DFT results

At the PET-OMat-S (machine-learned potential) level, KCdSb (P4/nmm) (+2% biaxial strain in the (001) plane) shows a strain energy per atom of 3.326 meV atom⁻¹ and an average of the two in-plane principal stresses (tension taken as positive) of 0.770 GPa.